DFT results

## Ge1 O3 Zn1 in R32, No. 155
r2SCAN results
ρ_calc: 6.324 g/cm³
mean nearest-neighbor separation: 1.920 Å
unit cell dimension a: 5.043 Å
lattice constant c: 13.31 Å
mean distance d_avg of the 6 nearest atoms from the Zn site: 2.119 Å

## Hf1 Sn1 Ta1 Te6 in P3m1, No. 156
r2SCAN+D3(BJ) results
formation energy: -0.47 eV/atom

## ordered Mg₀.₅Hg₀.₂₅Cd₀.₂₅Se in P31m, No. 157
HSE06 results
calculated band gap Eg: 1.65 eV

## Hf1 O6 Si1 Zr1 in I4mm, No. 107
MACE-MPA-0 (machine-learned potential) results
lowest zone-center optical phonon frequency (negative if imaginary): -297.0 cm⁻¹

## ordered Sn₀.₆Si₀.₄ in R3̄m, No. 166, +2% biaxial strain in the (0001) plane
HSE06 results
calculated band gap Eg: 0.00 eV

## C4 Ca1 O4 in I4₁/amd, No. 141
WC results
remark: doubtful: it includes the strain energy of another functional's geometry
formation energy: -1.17 eV/atom

## F1 Li1 Se1 Sr1 in P4/nmm, No. 129
PBEsol results
formation energy: -2.49 eV/atom

## Ni2 Rh1 W1 in I4/mmm, No. 139
AM05 results
density of electronic states g(E) within roughly 0.2 eV on either side of the Fermi level: 0.702 states/eV per atom
mean Fermi velocity ⟨vF⟩: 3.310 10⁵ m/s

## stannite Cu2HgGeS4 in I-42m
SG4 results
remark: doubtful: it includes the strain energy of another functional's geometry
formation energy: -0.27 eV/atom

## C1 Se2 in Pnma, No. 62
rVV10 results
mean atomic volume: 28.1 Å^3/atom

## I1 Lu1 O1 in P4/nmm, No. 129, on the lattice of NpOI
HSE06+D3(BJ) results
calculated minimum direct band gap: 4.185 eV

## As2 Y3 in R3̄m, No. 166
r2SCAN results
bulk modulus B0: 60 GPa